Simulation summary

At the PBE+D3(BJ) level, PtNiSe2 (R3m) shows a cell volume per atom of 17.7 Å³ per atom. According to DFT (PBE), tetragonal Hg₂SeTe (P4/mmm) has an average DOS within approximately ±0.2 eV of the Fermi level of 0.581 states/eV per atom and an average electron speed at the Fermi level of 6.316 10⁵ m/s. At the SevenNet-l3i5 (machine-learned potential) level, Au10CdSn (C2) (-0.75% biaxial strain in the (001) plane) shows a strain energy of 0.377 meV atom⁻¹ and a half-trace of the in-plane stress tensor (compression negative) of -0.405 GPa. At the rSCAN level, rhombohedral Ti₄CaS₈ (R-3m) shows an average DOS within approximately ±0.4 eV of the Fermi level of 0.450 states/eV per atom. At the DFT (PBE) level, AlTaO4 (I-4m2) (-1% biaxial strain in the (001) plane) shows an ε_zz (z normal to the (001) plane) of 1.159 %. At the DFT (PBEsol) level, monoclinic PtTiCa₂O₆ (C2/m) shows a calculated band gap E_g of 1.14 eV. According to PBEsol+D3(BJ), cubic Be₄SeS₃ (P-43m) has a calculated E_g^dir of 4.060 eV. At the DFT (PBEsol) level, trigonal NbZrN₂ (P-3m1) (remark: doubtful) shows a configurational energy (P3m1 ordering taken as zero) of 8.476 meV atom⁻¹.